Calculated properties

Within PET-OMat-S (machine-learned potential), a neutral carbon interstitial defect in LaFeRuGe$_{2}$ in I$\bar{4}$m2 (25-atom cell, from the pure elements) is found to have a formation energy E$_{f}$ of 1.46 eV. A neutral nitrogen-site vacancy (site 3 of 3) in Hf$_{3}$Zr$_{2}$C$_{2}$N$_{3}$ in I4mm (50-atom cell, from the pure elements) was studied in PBEsol, where its formation energy E$_{f}$ equals 3.45 eV. Within rVV10, a neutral selenium-site vacancy (site 4 of 4) in NbWS$_{2}$Se$_{2}$ in P3m1 (48-atom cell, from the pure elements) is found to have a formation energy E$_{f}$ of 2.03 eV. Within PET-OMat-S (machine-learned potential), neutral antisite selenium on the tellurium sublattice in SrLaTeSe in R3m (28-atom cell, from the pure elements) is found to have a formation energy E$_{f}$ of -0.61 eV. A neutral Ba vacancy (next to 4 Br and 2 Ge) in Ba4GeBr4 in C2/m (27-atom cell, from the pure elements) was studied in HSE06 (remark: doubtful: it includes the strain energy of another functional's geometry), where its formation energy E$_{f}$ equals 2.90 eV. Within PBEsol, a neutral molybdenum-site vacancy (site 4 of 4) in TaMo$_{4}$CN$_{4}$ in P3m1 (40-atom cell, from the pure elements) is found to have a formation energy E$_{f}$ of 3.59 eV. A neutral Sc vacancy in Sc2Te3 in Immm (45-atom cell, Te-rich) was studied in GAM (remark: doubtful: it includes the strain energy of another functional's geometry), where its formation energy E$_{f}$ equals 1.05 eV. A neutral B interstitial in Ti5Mo3 in Pmm2 (32-atom cell, Mo-rich) was studied in LDA (remark: doubtful: it includes the strain energy of another functional's geometry), where its formation energy E$_{f}$ equals -0.49 eV.